DFT results

Formula	Symmetry	System	Theory	Result
C	Fd-3m	-1.2% uniaxial strain along [111]	LCBOP (force field)	energy relative to the unstrained structure 3.229 meV/atom; uniaxial stress σ (positive in tension) -15.70 GPa
Zr2Rh2AsP	P-4m2	-	LDA	hole effective mass (harmonic mean over directions) 0.370 m0
NaH3N3C3O3Cl	R3m	-2.25% biaxial strain in the (0001) plane	r2SCAN	a-axis lattice constant 7.879 Å; c-axis lattice parameter 10.31 Å; calculated density 1.686 g/cm³; average nearest-neighbor distance 1.275 Å; minimum first-shell distance around N 1.029 Å; maximum first-shell N–neighbour separation r_max 1.029 Å
Sr2Rh	Fm-3m	-	LDA	cell volume per atom 28.5 Å3/atom
BaCa2Br6	P-31m	+1.2% strain applied along the [0001] axis	PET-OMat-S (machine-learned potential)	lowest ω_opt(Γ) (< 0 if imaginary) 29.15 1/cm
Cs2AuAlH6	Cm	-	PBEsol	static k value 7.6
CoZnSi	P2_1/m	-	PBEsol	cell volume per atom 13.3 Å3/atom
BeZnSnPbBi4	I-4	-	vdW-DF2	calculated bandgap 0.00 eV